InGaZnO₄ (amorphous, low density, 4.75 g/cm³), Ga atom (bonded to 4 O; 3.53 Å from the defect) at an O vacancy holding one H (charge +1; as H on metal; the missing O was bonded to 2 In and 1 Ga; nearest metals Ga at 1.8 Å, In at 2.3 Å, In at 2.7 Å, Zn at 3.2 Å and In at 3.5 Å); DFT (r2SCAN) (remark: such values missed their lab check; a learned potential made the glass); quadrupole coupling C_Q of ⁷¹Ga: 21.3 MHz; field-gradient asymmetry η: 0.70
amorphous multicomponent oxide with In, Ga and Zn cations in a mole ratio of 2:1:1, Ga atom (neighbours O at 1.77, 1.86, 1.87 and 1.88 Å; nearest metal In at 2.76 Å; 2.41 Å from the defect) at an O vacancy (charge +2; the missing O was bonded to 2 In and 1 Ga; nearest metals In at 2.3 Å, Ga at 2.4 Å, In at 2.4 Å, In at 2.7 Å and Ga at 3.5 Å); HSE06 on r2SCAN geometries (remark: such values missed their lab check; a learned potential made the glass; includes a lasting rearrangement of the glass); quadrupole coupling C_Q of ⁷¹Ga: -18.2 MHz; field-gradient asymmetry η: 0.35
amorphous In-Ga oxide (In:Ga = 1:2), Ga atom (bonded to 4 O; to 5 O without the defect; 2.03 Å from the defect) at an O vacancy holding one H (charge +1; as H on metal; the missing O was bonded to 1 In and 2 Ga; nearest metals Ga at 1.9 Å, Ga at 2.0 Å, In at 2.3 Å, In at 3.3 Å and Ga at 3.5 Å); DFT (r2SCAN) (remark: such values missed their lab check; a learned potential made the glass); quadrupole coupling C_Q of ⁷¹Ga: -27.4 MHz; field-gradient asymmetry η: 0.81
amorphous Ga-Zn oxide (Ga:Zn = 1:1), Ga atom (bonded to 5 O; 3.25 Å from the defect) at interstitial H (charge -1; as H on metal; nearest metals Zn at 1.7 Å, Zn at 1.8 Å, Ga at 2.5 Å, Zn at 3.1 Å and Ga at 3.3 Å); DFT (r2SCAN) (remark: such values missed their lab check; a learned potential made the glass; usually not the lowest form at this charge); quadrupole coupling C_Q of ⁷¹Ga: -13.0 MHz; field-gradient asymmetry η: 0.72
amorphous multicomponent oxide with In, Ga and Zn cations in a mole ratio of 2:2:1, Ga atom (bonded to 4 O at 1.86 to 1.92 Å), no defects, quench #1; r2SCAN with semicore states (remark: such values missed their lab check; a learned potential made the glass; the sign means little, as η is near 1); quadrupole coupling C_Q of ⁷¹Ga: -15.5 MHz
In-Ga-O in the amorphous phase (In:Ga at. ratio 1:1), Ga atom (neighbours O at 1.82, 1.89 and 1.93 Å; H at 1.56 Å; nearest metal Ga at 2.88 Å; 1.56 Å from the defect) at an O vacancy holding one H (charge +1; as H on metal; the missing O was bonded to 2 In and 2 Ga; nearest metals In at 2.2 Å, Ga at 2.4 Å, Ga at 2.4 Å, In at 2.8 Å and Ga at 3.4 Å); HSE06 on r2SCAN geometries (remark: such values missed their lab check; a learned potential made the glass); quadrupole coupling C_Q of ⁷¹Ga: 26.8 MHz; field-gradient asymmetry η: 0.87
amorphous multicomponent oxide with In, Ga and Zn cations in a mole ratio of 3:1:2, Ga atom (bonded to 4 O at 1.81 to 1.88 Å) (the lower in coupling of 2 such), no defects, quench #7; r2SCAN with semicore states (remark: such values missed their lab check; a learned potential made the glass); quadrupole coupling C_Q of ⁷¹Ga: 12.8 MHz
In-Ga-O in the amorphous phase (In:Ga at. ratio 1:5), Ga atom (bonded to 4 O; to 5 O without the defect; 2.36 Å from the defect) at an O vacancy holding one H (charge +1; as H on metal; the missing O was bonded to 1 In and 3 Ga; nearest metals Ga at 2.0 Å, In at 2.3 Å, Ga at 2.4 Å, Ga at 2.9 Å and In at 3.6 Å); LAK on r2SCAN geometries (remark: such values missed their lab check; a learned potential made the glass); quadrupole coupling C_Q of ⁷¹Ga: 22.5 MHz